Calculated properties

Calculations on As(P) in aluminium orthophosphate (Cmcm) (1 of 8 replaced) with HSE yield a substitution energy of 4.16 eV.
Calculations on N(O) in AlZrSr₂O₆ (I4/mmm) (1 of 18 replaced) with MACE-MPA-0 (machine-learned potential) yield a substitution energy of 4.26 eV.
With MACE-MPA-0 (machine-learned potential), we obtain for Ni(Al) in Al₂Ag₅Au₅ (C2/m) (1 of 6 replaced) a substitution energy of 1.10 eV.
Calculations on Au(Cu) (next to 3 In and 6 Y) in InCuY (P31m) (1 of 9 replaced) with r2SCAN+rVV10 yield a substitution energy of -1.21 eV.
Calculations on C(B) in CoLaBN (P4/nmm) (1 of 8 replaced) with mBEEF (remark: doubtful: it includes the strain energy of another functional's geometry) yield a substitution energy of 1.08 eV.
Calculations on Li(Cu) in CuY₂Ca (P4/mmm) (1 of 8 replaced) with DFT-LDA (remark: doubtful: it includes the strain energy of another functional's geometry) yield a substitution energy of 0.63 eV.
With optB88-vdW, we obtain for Ir(Mg) in rocksalt magnesium selenide (1 of 16 replaced) (remark: doubtful: it includes the strain energy of another functional's geometry) a substitution energy of 4.94 eV.
Calculations on Mo(Ti) in CsCl-type RuTi (1 of 16 replaced) with optPBE-vdW (remark: doubtful: it includes the strain energy of another functional's geometry) yield a substitution energy of 2.03 eV.
Calculations on Sn substituting for Ta in 1T-TaS2 (P-3m1) (1 in 18) with r2SCAN+D3(BJ) yield a substitution energy of 2.58 eV.
With r²SCAN, we obtain for Co(Cu) in Al₃Cu₂Ni (P4/mmm) (1 of 8 replaced) a substitution energy of -0.82 eV.
With SevenNet-0 (machine-learned potential), we obtain for F(O) (site 7 of 7) in Zr₂La₂GeO₉ (C2/m) (1 of 18 replaced) a substitution energy of 0.05 eV.
Calculations on Sb(Te) in PdLi₂TeO₆ (R3) (1 of 4 replaced) with r2SCAN+rVV10 yield a substitution energy of 0.44 eV.
With PET-OMat-S (machine-learned potential), we obtain for Mn substituting for Cu in Pt4Cu2Al9 (P-1) (1 in 4) a substitution energy of 0.00 eV.
With GGA-PBEsol, we obtain for Re(W) (site 3 of 3) in Al₂W₅C₃ (R-3m) (1 of 20 replaced) (remark: doubtful: the cells may differ in a second way, such as a distortion that only some of them made, so their differences needn't come from the stated change) a substitution energy of 0.19 eV.
With MACE-MPA-0 (machine-learned potential), we obtain for Ti substituting for Zn in zinc-blende ZnS (F-43m) (1 in 16) a substitution energy of 0.07 eV.
With optPBE-vdW, we obtain for I(Te) in tin ditelluride (Pa-3) (1 of 16 replaced) (remark: doubtful: it includes the strain energy of another functional's geometry) a substitution energy of -0.72 eV.
With TM, we obtain for In substituting for Ge (site 1 of 2) in LaGe2TaO8 (I-4) (1 in 4) (remark: doubtful: it includes the strain energy of another functional's geometry) a substitution energy of 1.66 eV.
With DFT-LDA, we obtain for Cr(Si) in SiN₂ (Pa-3) (1 of 16 replaced) (remark: doubtful: it includes the strain energy of another functional's geometry) a substitution energy of 3.24 eV.
With HSE, we obtain for Sr(Rb) in AlRbCs₂Cl₆ (Fm-3m) (1 of 4 replaced) a substitution energy of 1.27 eV.
Calculations on Ta(Zn) in chalcopyrite zinc tin diarsenide (I-42d) (1 of 8 replaced) with r²SCAN yield a substitution energy of 2.24 eV.
With r²SCAN, we obtain for Co substituting for Ru (next to 5 As and 1 P) in Ru2As3P (Pm) (1 in 8) a substitution energy of 0.71 eV.
With GGA-PBEsol, we obtain for Zr(Ta) (site 1 of 3) in MoTaC₂ (P3) (1 of 9 replaced) a substitution energy of 0.60 eV.
Calculations on As(Te) (next to 5 Pb and 1 Sn) in HgSn₂Pb₃Te₆ (Pm) (1 of 12 replaced) with DFT-LDA (remark: doubtful: it includes the strain energy of another functional's geometry) yield a substitution energy of 0.80 eV.
With r2SCAN+rVV10, we obtain for Sb substituting for Te (next to 1 Nb and 2 W) in NbW2MoTe8 (Pmm2) (1 in 16) a substitution energy of 1.18 eV.
Calculations on Ga(Al) in AlY₄S₃ (Cmmm) (1 of 4 replaced) with r2SCAN+SOC (remark: doubtful: it includes the strain energy of another functional's geometry) yield a substitution energy of -1.11 eV.
With r²SCAN, we obtain for O(S) (site 1 of 3) in InTi₃S₆ (P-3m1) (1 of 24 replaced) (remark: doubtful: it includes the strain energy of another functional's geometry) a substitution energy of -2.00 eV.
With r²SCAN, we obtain for Tl(Al) (site 2 of 2) in Al₄InLa₅ (P4/mmm) (1 of 16 replaced) a substitution energy of -0.22 eV.
Calculations on As(Ni) in δ-Ni₂Al₃ (1 of 18 replaced) with GGA-PBEsol yield a substitution energy of 2.21 eV.
With r²SCAN, we obtain for Sn(V) in B-divanadium pentoxide (C2/c) (1 of 12 replaced) a substitution energy of 4.75 eV.
Calculations on Al(Ga) (next to 2 Co and 3 Ga) in Ga₆CoLa (P4/mmm) (1 of 24 replaced) with PET-OMAD-S (machine-learned potential) yield a substitution energy of -0.23 eV.
Calculations on Ni(Si) in iron disilicide (P4/mmm) (1 of 16 replaced) with MACE-MPA-0 (machine-learned potential) yield a substitution energy of 0.48 eV.
With HSE, we obtain for Se(Te) (site 3 of 4) in VMo₃Te₈ (P-6m2) (1 of 24 replaced) (remark: doubtful: it includes the strain energy of another functional's geometry) a substitution energy of -0.52 eV.